First-principles data

Within r2SCAN+U, F$_{8}$Li$_{2}$Mn$_{3}$ (P-1, No. 2) is found to have a calculated band gap E$_{g}$ of 3.81 eV. Cs$_{2}$F$_{5}$GeI (P2, No. 3) was studied in r2SCANh, where its calculated band gap E$_{g}$ equals 3.85 eV. KLi$_{5}$P$_{2}$ (R-3m, No. 166) was studied in HSE06 hybrid DFT, where its calculated band gap E$_{g}$ equals 1.65 eV. Within HSE06 hybrid DFT, Hf3W5Si2H10 (P4mm) is found to have a calculated band gap E$_{g}$ of 0.00 eV. Within r2SCAN meta-GGA, NiO2 (Pnma) is found to have a calculated band gap E$_{g}$ of 0.51 eV. Within HSE06 hybrid DFT, Hg$_{2}$O$_{4}$Si (P4$_{2}$/n, No. 86) is found to have a calculated band gap E$_{g}$ of 4.35 eV. YZrI6 (P2/m) was studied in HSE06 hybrid DFT, where its calculated band gap E$_{g}$ equals 0.88 eV. Within HSE06 hybrid DFT, Ba$_{2}$GaLuO$_{5}$ (Cmcm, No. 63) is found to have a calculated band gap E$_{g}$ of 4.57 eV. Within DD-r2SCANH, calcium acetylide (I4/mmm, No. 139) is found to have a calculated band gap E$_{g}$ of 3.70 eV. As$_{2}$K$_{4}$Sr (R-3m, No. 166) was studied in HSE06 hybrid DFT, where its calculated band gap E$_{g}$ equals 0.00 eV. Within HSE06 hybrid DFT, CaAu2F12 (P-4m2) is found to have a calculated band gap E$_{g}$ of 3.79 eV. Within HSE06 hybrid DFT, BrClPt (P-1, No. 2) is found to have a calculated band gap E$_{g}$ of 1.99 eV. Nd2TeS2 (P-3m1) was studied in HSE06 hybrid DFT (remark: 4f levels left out), where its calculated band gap E$_{g}$ equals 2.37 eV. LaS$_{2}$Tl (R-3m, No. 166) was studied in DD-r2SCANH with spin-orbit coupling, where its calculated band gap E$_{g}$ equals 2.99 eV. Within HSE06 hybrid DFT, ErNaS$_{2}$ (R-3m, No. 166) (remark: 4f levels left out) is found to have a calculated band gap E$_{g}$ of 3.14 eV. La$_{3}$O$_{4}$ (P-3m1, No. 164) was studied in DFT (PBEsol), where its calculated band gap E$_{g}$ equals 0.24 eV.